Simulation summary

Calculations on an O atom (neighbours Zn at 1.92 Å (which has 4 O), Zn at 2.08 Å (4 O), In at 2.16 Å (5 O), In at 2.28 Å (5 O); 3.24 Å from the defect) at an O vacancy (charge +2; the missing O was bonded to 1 In, 1 Ga and 1 Zn; nearest metals In at 2.6 Å, Zn at 2.7 Å, Zn at 2.8 Å, Ga at 2.9 Å and In at 3.1 Å) in a-InGaZnO4 obtained at a quenching rate of 270 K ps⁻¹ (convolved with a 1 eV broadening function, energies calibrated on the observed peak of ZnO) with r²SCAN with half a core hole (remark: such values missed their lab check; a learned potential made the glass; includes a lasting rearrangement of the glass) yield an oxygen K-edge photoabsorption onset (defined by σ reaching 0.25 Mb) of 531.47 eV, a centroid energy of the O K-edge absorption spectrum between 528 and 548 eV of 538.60 eV, an O K-edge XAS peak position (1st of 4 peaks) of 534.9 eV, an energy position of oxygen K-edge XANES peak 2 of 4 of 537.6 eV, an O K-edge photoabsorption peak location (no. 3 of 4) of 542.7 eV and an energy of the 4th of 4 peaks in the oxygen K-edge X-ray absorption spectrum of 545.7 eV.